Simulation summary

* (11-20) CoRhF6 surface (space group R-3, No. 148), 7.4 Å slab: HISS (remark: doubtful: this k-mesh is coarse for a metal) ionization potential (IP) 10.02 eV
* (11-20) ordered Mg0.5Hg0.25Zn0.25Te surface (space group P3m1, No. 156), 9.0 Å slab: DFT-PBEsol ionization potential (IP) 5.48 eV
* GaSb (space group P42/mnm), (001) surface, 4.3 Å film: vdW-DF2 ionization potential (IP) 5.42 eV; vs measured: GaSb (F-43m): ionisation energy = 4.91 eV
* (0 1 0) MgHg2SSe2 surface (space group Cmc2_1, No. 36), 3.6 Å slab: DFT-PBEsol ionization potential (IP) 5.56 eV
* (10-10) PbAl2ZrO6 surface (space group P-3m1, No. 164), 6.0 Å slab: r2SCAN+rVV10 ionization potential (IP) 5.40 eV
* (0 1 0) Cd3Se2Te surface (space group Imm2, No. 44), 13.2 Å slab: DFT-r2SCAN ionization potential (IP) 5.63 eV
* Pt3TeSe5, 2D sheet: DFT-r2SCAN (remark: doubtful) ionization potential (IP) 5.92 eV
* W2S3Te (space group C2/m), sheet, 4 layers: HSE06+D3(BJ) ionization potential (IP) 4.57 eV
* (1 0 0) Na2MgSnSe4 surface (space group I-4, No. 82), 10.3 Å slab: DFT-r2SCAN ionization potential (IP) 6.15 eV
* NiCO5 (space group P1, No. 1), 2D sheet, 2 monolayers: rVV10 (remark: doubtful: the run may have ended in a false, metastable or unconverged electronic or spin state) ionization potential (IP) 6.30 eV
* (11-20) CrCdO6I surface (space group P312, No. 149), 10.2 Å slab: r2SCAN+rVV10 (remark: not the ground state) ionization potential (IP) 6.11 eV
* (1 1 0) YScIn2N4 surface (space group P4mm, No. 99), 4.7 Å slab: DFT-HSE06 ionization potential (IP) 4.15 eV
* (0 1 0) CuHgO2 surface (space group C2/m, No. 12), 9.0 Å slab: DFT-PBEsol ionization potential (IP) 4.79 eV
* (1 0 1) PbSnSe2 surface (space group P4/nmm, No. 129), 8.0 Å slab: DFT-r2SCAN ionization potential (IP) 4.47 eV
* (11-20) ordered Na0.5Li0.5BeAs surface (space group P-3m1, No. 164), 9.5 Å slab: TASK ionization potential (IP) 4.48 eV
* (1 1 0) TiVO4 surface (space group Pmma, No. 51), 4.0 Å slab: DFT-HSE06 (remark: doubtful) ionization potential (IP) 5.00 eV